First-principles data

Q: What does r2SCAN+rVV10 give for CaZrBi<sub>2</sub> [R-3m]?
A: The nearest-neighbour Zr–Bi distance is 3.01 angstrom and the nearest-neighbour Ca–Bi distance is 3.18 angstrom.

Task: estimate the r2SCAN+rVV10 result for C<sub>12</sub>H<sub>12</sub>ClNO<sub>2</sub>S<sub>3</sub> [P-1].
Answer: nearest-neighbour C–S distance 1.64 angstrom and nearest-neighbour C–Cl distance 1.73 angstrom

Q: What does r2SCAN+U give for Zn<sub>3</sub>FeO<sub>4</sub> [Amm2]?
A: The nearest-neighbour Zn–O distance is 1.96 angstrom and the nearest-neighbour Fe–O distance is 2.00 angstrom.

Q: What does r2SCAN give for Mg<sub>3</sub>Ag<sub>2</sub>Al<sub>7</sub> [R-3m]?
A: The smallest aluminum–aluminum separation d<sub>min</sub> is 2.65 angstrom, the nearest-neighbour Ag–Al distance is 2.68 angstrom, the nearest-neighbour Mg–Al distance is 3.10 angstrom and the nearest-neighbour Mg–Ag distance is 3.13 angstrom.